Simulation summary

We ran r²SCAN+rVV10 on Cs3HoTm2Se6 [C2/m, No. 12] and found that its electron effective mass for density of states calculations is 1.1 m0, its effective density of states for electrons at T = 300 K is 2.9e+19 cm⁻³, its energy separation between the two lowest conduction bands is 0.53 eV, its hole effective mass m_h* is 0.75 m0, its valence-band density-of-states effective mass is 1.5 m0 and its N_V (300 K) is 4.5e+19 cm⁻³.

We ran r2SCAN meta-GGA on Sc2MgInN [P4/mmm, No. 123] and found that its unscreened Drude plasma energy is 1.31 eV, its first (lowest) plasmon energy is 13.32 eV, its fraction of incident sunlight absorbed by an opaque specimen is 54 %, its visible transmittance T_vis at a film thickness of 10 nm is 26 %, its spectral width of the indefinite-permittivity range is 0.00 eV and its mean imaginary part of the interband dielectric function from 800 to 2500 nm is 20.

When (HCl)2(Br2) [P-1, No. 2] is calculated with HSE06 hybrid DFT, the computed smallest direct gap is 3.69 eV and the computed E_g (with SOC) is 3.52 eV.

When TbTc2 [P63/mmc, No. 194] is calculated with r2SCAN meta-GGA, the Bader volume averaged over Tb sites is 15.9 Å3 and the Bader volume averaged over Tc sites is 19.5 Å3.